Computed values

According to HSE06 on r2SCAN geometries, an O atom (bonded to 2 In, 1 Ga and 1 Zn; 3.33 Å from the defect) at an O vacancy holding two H (charge 0; as two H on metals; the missing O was bonded to 1 In, 1 Ga and 1 Zn; nearest metals Ga at 1.9 Å, Zn at 2.3 Å, In at 2.5 Å, Ga at 2.8 Å and Ga at 3.1 Å) in InGaZnO4 (amorphous) (remark: such values missed their lab check; a learned potential made the glass; includes a lasting rearrangement of the glass) has a quadrupole coupling C_Q of ¹⁷O of 0.67 MHz.
According to rev-vdW-DF2, cyclo[CCCCHCH] adsorbed on Al-terminated RuAl(100) has a net Bader charge on the adsorbate of -2.77 e, a work function change on adsorption (one adsorbate per 1.07 nm²) of 0.72 eV and a highest harmonic wavenumber of the adsorbate of 3074 cm-1.
At the r2SCAN+rVV10 level, an inhibitor layer of butylphosphonic acid (bound by BuPO3H2 → PC4H10O3* + ½ H2) on bare Cu(111) (1.48 nm² cell, 0.7 molecules per nm²) shows a mean length of the O-Cu bonds to the surface of 2.06 Å, a mean Bader charge of a molecule's largest adsorbed fragment of -0.67 e and a change in the cell's dipole moment from the uninhibited surface (positive if its positive end points outward) of 0.43 e Å.
According to DD-r2SCAN, the C_Si–V_Si pair in diamond cubic silicon (lowest formation energy configuration for each q) (remark: the spin is unsure) has a lowest principal value of the elastic dipole (positive if it expands the crystal) (charge 0) of -32.3 eV, a middle principal value of the elastic dipole (positive if it expands the crystal) (charge 0) of -16.1 eV and a highest principal value of the elastic dipole (positive if it expands the crystal) (charge 0) of -4.6 eV.
At the r2SCAN meta-GGA level, the recoil ejection of GeH from the surface of Si0.5Ge0.5(100)-(2×1):H surface with one H bonded to each dimer atom (kick 25° from the outward normal at a random open azimuth to the group GeH as a whole, which has 2 Ge-Ge and 1 Ge-Si bonds to the surface and whose Ge lies 1.45 Å below the highest atom, 1.22 nm² cell at 0 K) shows a mean length of its Ge-Ge bonds to the surface (before the kick) of 2.45 Å, a length of its Ge-Si bond to the surface (before the kick) of 2.45 Å, a Ge-H bond length within the group (before the kick) of 1.54 Å and a total Bader charge of the group (before the kick) of -0.08 e.
At the r2SCAN meta-GGA level, an O vacancy near the interface of nitrided SiO2 on Si(001) (5.0 Å into the amorphous SiO2 from interface 1, total charge 0, reaction: Si-Si + H2 → Si-H + H-Si) (remark: one path at one site in one model; only H's modes are counted; not checked against measurements) shows a zero-point correction to the forward barrier (with hydrogen) of 0.079 eV, a zero-point correction to the forward barrier (with deuterium) of 0.056 eV, a zero-point correction to the reverse barrier (with hydrogen) of -0.116 eV, a zero-point correction to the reverse barrier (with deuterium) of -0.082 eV, a zero-point correction to the reaction energy (with hydrogen) of 0.195 eV and a zero-point correction to the reaction energy (with deuterium) of 0.138 eV.
At the r2SCAN+rVV10//rev-vdW-DF2 level, the surface reaction AlH(CH3)2I(ads) + ScI2(ads) → AlH(CH3)I(ads) + Sc(CH3)I2(ads) on Al/Sc-terminated Al3Sc(111) (remark: the same calculation in rev-vdW-DF2 missed its lab check; close to its periodic image, so may depend on the cell's size; only an estimate, as no saddle converged) shows an activation barrier from the separately adsorbed reactants of 0.22 eV.
At the ωB97M-V//ωB97X-D3(BJ) level, the gas-phase dissociation InH3(py) → InH2(py) + H (py: pyridine) (remark: not checked against measurements) shows a bond dissociation energy at 0 K of 3.18 eV.
At the r2SCAN meta-GGA level, O at the (10-12)[1-210] symmetric tilt grain boundary in hcp Ru (at interstitial sites, 5.84 atoms nm⁻² of solute) shows a shortest O-Ru distance of 2.00 Å, a Bader charge of the O solute of -0.98 e and an expansion normal to the boundary, relative to the clean one of 0.46 Å.
At the harmonic transition-state theory on r2SCAN+rVV10//rev-vdW-DF2 level, dissociation of adsorbed CH2CH into CH2C* and H* on Al-terminated Al3Ti(110) (remark: the same calculation in rev-vdW-DF2 missed its lab check on barriers) shows a log10 of the forward rate constant in s⁻¹ (200 °C) of 9.3, a log10 of the forward rate constant in s⁻¹ (300 °C) of 10.0, a log10 of the forward rate constant in s⁻¹ (400 °C) of 10.5 and a log10 of the backward rate constant in s⁻¹ (300 °C, per site at unit coverages) of 9.8.
According to ωB97M-V without VV10//ωB97X-D3(BJ), gaseous GaF2I (name: difluoroiodogallium) has a dipole moment of 2.25 D.
According to r2SCAN+rVV10, a slab model of the monoclinic HfO2 (111) surface (P21/c, free-standing, 2 cation layers) (lateral cell dimensions optimized, as-cut areas used, no adsorbates) (remark: not checked against measurements; the film left that phase as it relaxed, and what it became depends on the search) has a spacing between cation layers 1 and 2 (counted from the surface, mean of both faces) of 3.050 Å.
At the optB88-vdW//rev-vdW-DF2 level, the cyclic adsorbate cyclo[C(CCH)CHCHCHCHCH] on a Mo(110) slab (remark: the same calculation in rev-vdW-DF2 missed its lab check on binding energies) shows a harmonic free energy of adsorption at 10 Pa (200 °C) of -3.79 eV, a harmonic free energy of adsorption at 10 Pa (300 °C) of -3.48 eV and a harmonic free energy of adsorption at 10 Pa (400 °C) of -3.17 eV.
According to r2SCAN+SOC, hexagonal rhenium diboride (remark: not checked against measurements) has a ballistic conductance per area (across the (0001) plane) of 0.892 ×10¹⁵ S/m², a ballistic conductance per area (across the (10-10) plane) of 0.465 ×10¹⁵ S/m², a ballistic conductance per area (across the (11-20) plane) of 0.457 ×10¹⁵ S/m², a ballistic conductance per area (across the (10-11) plane) of 0.573 ×10¹⁵ S/m² and a ballistic conductance per area (mean over all planes) of 0.676 ×10¹⁵ S/m².
At the r2SCAN ΔSCF level, an O atom (of a hydroxyl; neighbours In at 2.15 Å (which has 5 O), In at 2.20 Å (6 O), Zn at 2.27 Å (5 O); H at 0.973 Å; 0.97 Å from the defect) at interstitial H (charge +1; as a hydroxyl; nearest metals Zn at 2.3 Å, In at 2.4 Å, In at 2.5 Å, Zn at 2.6 Å and In at 3.0 Å) in amorphous In-Ga-Zn-O (In:Ga:Zn = 5:1:6) (remark: a learned potential made the glass; without the cell's charged background, about 0.2 eV higher per unit of positive charge) shows a core-level O 1s binding-energy shift (relative to its element's mean in the defect-free film) of 1.71 eV.
According to r2SCAN+rVV10, a polar o-phase (Pca21) Hf0.5Zr0.5O2 (111) film with 5 layers of metal ions and vacuum on both sides (P ∥ c, alternating Hf/Zr planes, 1 O_ads (peroxo) per face per 45 Å²) (remark: not checked against measurements) has an effective coordination number in cation layer 1 (counted from the polarization's positive face) of 6.2, an effective coordination number in cation layer 2 (counted from the polarization's positive face) of 6.6, an effective coordination number in cation layer 3 (counted from the polarization's positive face) of 6.6, an effective coordination number in cation layer 4 (counted from the polarization's positive face) of 6.6 and an effective coordination number in cation layer 5 (counted from the polarization's positive face) of 6.1.
According to DFT (PBEsol), tetragonal (P42/nmc) Hf0.5Zr0.5O2 with Sm on 12.5% of the cation sites and compensating vacancies on 3.12% of the O sites (stress-free, one quasi-random Hf14Zr14Sm4O62 cell) (remark: the same calculation in r2SCAN+rVV10 missed its lab check; the tetragonal cell is distorted, and is tetragonal only on average; nearer to cubic than to tetragonal) has a mean static permittivity (at fixed strain) of 32.7, a lowest principal static permittivity (at fixed strain) of 27.3, a middle principal static permittivity (at fixed strain) of 32.6 and a highest principal static permittivity (at fixed strain) of 38.0.
At the rev-vdW-DF2 on r2SCAN+rVV10 geometries level, one H2O molecule in amorphous phase of Si2N2O (remark: not checked against measurements; a learned potential made the glass; for the intact gas, which may also react with the glass; in some cells the gas reacts beyond the saddle) shows a barrier to permeation (highest point of the easiest path through the glass, relative to the free gas, median over 5 cells) of 2.70 eV and a barrier to diffusion (highest point of the easiest path through the glass, relative to the lowest site, median over 5 cells) of 3.30 eV.
According to rev-vdW-DF2, cyclo[CCCHCHCHCH] adsorbed on Rh(111) has a shortest bond from adsorbate C to surface Rh of 2.02 Å and a longest C-C bond length within the adsorbate of 1.42 Å.
At the r2SCAN with half a core hole level, the mean spectrum of 8 random O atoms in amorphous In-Ga-Zn-O (In:Ga:Zn = 3:1:2) (quenched, defect-free, sample ID 1, 1 eV broadening applied, energy calibrant: measured ZnO peak) (remark: such values missed their lab check; a learned potential made the glass) shows an onset of the O K-edge absorption (where the cross-section reaches 0.25 Mb) of 531.44 eV, a centroid of the O K-edge absorption (over 528 to 548 eV) of 538.59 eV, a peak energy of the O K-edge absorption (1st of 2 peaks) of 533.5 eV and a peak energy of the O K-edge absorption (2nd of 2 peaks) of 539.0 eV.
According to r2SCAN meta-GGA, Ge on Si's site in β-Si3N4 in P63/m (net spin 0 μB at charge 0 and 1 μB at charge -1) (remark: one charge is never the lowest (negative U); from an extrapolated curve; such barriers missed their lab check, and real ones can be far lower) has a classical capture barrier from the configuration-coordinate curves (electron capture at charge 0) of 0.30 eV, a Marcus capture barrier (electron capture at charge 0) of 0.32 eV and a Marcus capture barrier (hole capture at charge -1) of 2.24 eV.
At the DFT (PBEsol) level, the Σ7 (111) twist grain boundary in fluorite NiSi2 (remark: not checked against measurements) shows a work of separation of 1.64 J/m².
According to PBE0-D3(BJ)//ωB97X-D3(BJ), the Fe(CO)4 + I⁺ + 2e⁻ channel in the electron ionization of gas-phase FeI(CO)4 (remark: not checked against measurements; includes a large, rough spin-orbit shift; a ground state's spin is unsure) has a thermochemical threshold energy at 0 K of 12.57 eV.
At the ωB97M-V//ωB97X-D3(BJ) level, the gas-phase dissociation TaO(OH)2⁻ → Ta(OH)2⁻ + O (remark: not checked against measurements) shows a dissociation energy at 0 K of 8.43 eV.